DFT results

Rb2TaNbO6 [Imm2] by PET-MAD-S 1.6 (machine-learned potential) → mean atomic volume 13.6 Å³ per atom
AuAlSiO4 [I-4] by DFT (PBEsol) → mean atomic volume 13.5 Å³ per atom
Ti4InN2S [P-6m2], +2.4% isotropic strain within the (11-20) plane by r2SCAN meta-GGA → mean atomic volume 13.7 Å³ per atom
La5CoSn [P4/mmm], -2.4% biaxial strain in the (001) plane by MACE-MPA-0 (machine-learned potential) → mean atomic volume 28.8 Å³ per atom
cesium indium fluoride Cs2InF5 [P4/mmm], +1.5% isotropic strain within the (001) plane by SevenNet-0 (machine-learned potential) → mean atomic volume 25.8 Å³ per atom
Cr-Co compound CrCo [P4/mmm] by DFT-LDA → mean atomic volume 10.2 Å³ per atom
barium strontium silver antimonide BaSrAgSb [F-43m] by r2SCAN meta-GGA → mean atomic volume 33.7 Å³ per atom
Ni2CuAl5 [Imm2] by BEEF-vdW → mean atomic volume 13.6 Å³ per atom
Sr3Ag2Zn2As4 [P-3m1] by DFT (PBEsol) → mean atomic volume 23.4 Å³ per atom
Cu2MgSnSTe3 [Cm] by MACE-MPA-0 (machine-learned potential) → mean atomic volume 28.1 Å³ per atom
V-Cr-Mo compound V8CrMo3 [C2/m], +1% isotropic strain within the (100) plane by DFT (PBEsol) → mean atomic volume 13.5 Å³ per atom
Ti2Cr2C3N [R-3m] by vdW-DF2 → mean atomic volume 9.6 Å³ per atom